According to RPBE//r²SCAN+rVV10, the reaction Hf* + TaCl5(g) → [1 Ta in Hf's place, with 1 Cl adsorbed]* + HfCl4(g) at a top Hf atom (originally bonded to 5 O) on amorphous HfO<sub>2</sub> at zero adsorbate coverage (1.19 nm^2 surface supercell) (remark: not checked against measurements; one patch of a glass that a learned potential made) has a ΔE<sub>conv</sub> of -0.96 eV. At the optB88-vdW//rev-vdW-DF2 level, Mo/N-terminated β-Mo<sub>2</sub>N(001) with adsorbed MoO<sub>2</sub>(NH<sub>3</sub>) (remark: the same calculation in rev-vdW-DF2 missed its lab check) shows a formation energy (reference phases: Mo(s), NH<sub>3</sub>(g), H<sub>2</sub>O(g), H<sub>2</sub>(g)) of -3.42 eV. At the rev-vdW-DF2 level, the reaction CH3CHCH2* → CH3CCH2* + H* on Mo(110) shows a length of the breaking C-H bond in the transition state of 1.65 Å, an imaginary frequency of the transition state (magnitude, rigid slab) of 838 cm-1, a q<sub>Bader</sub>(ads) at the TS of -0.99 e and a ZPE correction to E<sub>a</sub>,fwd of -0.16 eV. According to ωB97M-V/C-PCM//B3LYP-D4, the aqueous SiH<sub>2</sub>F-GeH<sub>3</sub> + OH⁻ reaction (Si–Ge cleavage, SiGe cluster model) (3 additional explicit water molecules, 1 M etchant, associative mechanism) (remark: this method missed its lab check; the change with temperature is unreliable; rough, as its top isn't a saddle; ωB97M-V's barriers for Ge and SiGe are far above those from measured etch rates) has a log10 of the reaction rate per bond in 1/s from the Eyring equation at 80 °C with 1 M etchant of 5.0. At the harmonic transition-state theory on r²SCAN+rVV10//rev-vdW-DF2 level, the reaction Ta(HBr)(NH)Br2* → Ta(NH)Br2* + HBr* on N-terminated ε-TaN(10-11) (remark: the same calculation in rev-vdW-DF2 missed its lab check on barriers) shows a log10 of the forward rate coefficient in s⁻¹ at 200 °C of 7.6, a log10 of the forward rate coefficient in s⁻¹ at 300 °C of 8.5, a log10 of the forward rate coefficient in s⁻¹ at 400 °C of 9.1 and a 300 °C reverse rate constant per site at unit coverages, log10(k/s⁻¹) of 3.1. At the LAK on r²SCAN geometries level, a Zn atom (bonded to 4 O at 1.88 to 2.11 Å) in reduced-density amorphous InGaZnO<sub>4</sub> (ρ = 5.53 g cm⁻³) (no defects, quench #5) (remark: such values missed their lab check; a learned potential made the glass) shows a C_Q (e²qQ/h) of ⁶⁷Zn of -28.5 MHz. According to r²SCAN-D4//ωB97X-D3(BJ), the gas-phase dissociative electron attachment e⁻ + Se(OMe) → Se⁻ + OCH3 (remark: not checked against measurements) has a thermochemical threshold at 0 K of 0.27 eV. According to r²SCAN + transition-state theory with a kT/h prefactor, an O vacancy near the interface of amorphous Al2O3 on amorphous InGaZn4O7 (1.9 Å into the amorphous Al2O3 from interface 1, total charge +2, reaction: H in the O vacancy + H on a nearby anion → the vacancy + H2) (remark: one path at one site in one model; not checked against measurements) has a log10(k<sub>rev</sub>/s⁻¹) with zero-point energy correction at 125 °C of 7.6 and a log10(k<sub>rev</sub>/s⁻¹) with zero-point energy correction at 400 °C of 10.0. According to r²SCAN + Boltzmann transport with a constant mean free path, filled beta-Mn-type Pt<sub>2</sub>Mo<sub>3</sub>N (r2SCAN-relaxed structure) (remark: not checked against measurements) has an orbital contribution to the transverse MR ratio (3-axis avg., B·λ = 100 T·nm) of 3.8 %, an orbital contribution to the transverse MR ratio (3-axis avg., B·λ = 1000 T·nm) of 110 %, a three-axis-averaged longitudinal orbital magnetoresistance at Bλ = 100 T·nm of 1.1 % and a three-axis-averaged longitudinal orbital magnetoresistance at Bλ = 1000 T·nm of 16 %. According to r2SCAN, an O atom (bonded to 1 In and 2 Ga; 3.04 Å from the defect) at an O vacancy (charge 0; the missing O was bonded to 1 In and 2 Ga; nearest metals Ga at 1.6 Å, In at 1.6 Å, Ga at 2.7 Å, Ga at 3.0 Å and In at 3.2 Å) in non-crystalline In-Ga oxide of metal composition In:Ga = 1:1 (remark: not checked against measurements; a learned potential made the glass; with the core hole its sign may differ) has an O 1s binding energy shift in the initial-state approximation, relative to the O mean in the pristine film of 0.12 eV and an O 1s BE shift (initial state only, same atom, defective minus pristine) of -0.04 eV. According to PBE0-D3(BJ)//ωB97X-D3(BJ), the TeH + I channel of gas-phase TeHI dissociation (remark: not checked against measurements) has a bond cleavage energy at 0 K of 1.65 eV. At the r²SCAN+rVV10 level, the band of the O-H stretch of OH bonded to Si (one mode per cell) at the reacting site after the step O-H* + MoOCl4 → O-MoOCl3* + HCl on α-cristobalite SiO<sub>2</sub>(101) slab bearing 4.9 single silanols (≡Si-OH) per square nanometer of surface (supercell cross-section 1.6 nm²) (remark: not checked against measurements; the product may have lower forms) shows a per-cell infrared absorption intensity for light polarized normal to the surface of 9.4 km/mol.